First-principles data

Q: What does r²SCAN+U give for NiO3Sr (P6_322, hexagonal)?
A: The magnetic moment is 0.00 μB per atom.

Task: estimate the r2SCAN meta-GGA result for GeSc4Se3 (I4/mmm, tetragonal).
Answer: magnetic moment 0.00 μB per atom

Q: What does r2SCAN meta-GGA give for AlC3V4 MAX phase?
A: The magnetic moment is 0.00 μB per atom.

Q: What does r2SCAN meta-GGA give for AlAu7Ba4F32 (P1, triclinic)?
A: The bulk modulus is 28 GPa.

Q: What does r2SCAN meta-GGA give for ordered Mg0.5Zn0.5SiP2 (I-4, tetragonal)?
A: The shear modulus is 47 GPa and the Young's modulus is 119 GPa.

Q: What does HSE06+D3 give for S16Te7Ti (C2, monoclinic) (NM calculation)?
A: The density is 4.18 g/cm³.

Task: estimate the r²SCAN+rVV10 result for Cu2GeHgSe3Te (Cm, monoclinic).
Answer: elongation of the equilibrium shape 1.03, flatness of the equilibrium shape 1.1, share of the equilibrium shape on its main form of face 19 %, mean surface energy of the equilibrium shape 0.50 J/m², formation energy of a 5 nm particle -0.141 eV per atom and sphericity of the equilibrium shape 0.96

Task: estimate the r²SCAN+D4 result for Cl6Cu2Zr(011) (P1, triclinic) (remark: perhaps lowered by a distortion).
Answer: surface energy 0.14 J/m²